DFT results

HgTe in No. 154 by r²SCAN+rVV10 → rms thermal displacement of Hg atoms parallel to c at 298 K 0.168 Å, root mean square atomic displacement (Hg, ⊥ c, 298 K) 0.193 Å, rms thermal displacement of Te atoms parallel to c at 298 K 0.125 Å, root mean square atomic displacement (Te, ⊥ c, 298 K) 0.126 Å
CH3NH3F in No. 160 by r²SCAN+rVV10 → rms thermal displacement of C atoms parallel to c at 298 K 0.186 Å, root mean square atomic displacement (C, ⊥ c, 298 K) 0.224 Å, rms thermal displacement of H atoms parallel to c at 298 K 0.235 Å, root mean square atomic displacement (H, ⊥ c, 298 K) 0.258 Å, rms thermal displacement of N atoms parallel to c at 298 K 0.186 Å, root mean square atomic displacement (N, ⊥ c, 298 K) 0.160 Å
Ba3GeS5 in I4/mcm by r²SCAN+rVV10 → rms thermal displacement of Ba atoms parallel to c at 298 K 0.116 Å, root mean square atomic displacement (Ba, ⊥ c, 298 K) 0.106 Å, rms thermal displacement of Ge atoms parallel to c at 298 K 0.079 Å, root mean square atomic displacement (Ge, ⊥ c, 298 K) 0.095 Å, rms thermal displacement of S atoms parallel to c at 298 K 0.117 Å, root mean square atomic displacement (S, ⊥ c, 298 K) 0.128 Å
SrCu2GeS4 in P3221 by DFT (r2SCAN) → rms thermal displacement of Sr atoms parallel to c at 298 K 0.104 Å, root mean square atomic displacement (Sr, ⊥ c, 298 K) 0.111 Å, rms thermal displacement of Cu atoms parallel to c at 298 K 0.125 Å, root mean square atomic displacement (Cu, ⊥ c, 298 K) 0.118 Å, rms thermal displacement of Ge atoms parallel to c at 298 K 0.084 Å, root mean square atomic displacement (Ge, ⊥ c, 298 K) 0.085 Å